crystal  system  functional  remark  bond length r(C–O) in the defect centre [Å]
monoclinic Ga2O3  carbon-vacancy pair (C_O–Va_O), net charge +2, O site (CN = 3) + O site (CN = 4), symmetry C1  PBEsol at r²SCAN's lattice  the structure may be metastable in r2SCAN  1.539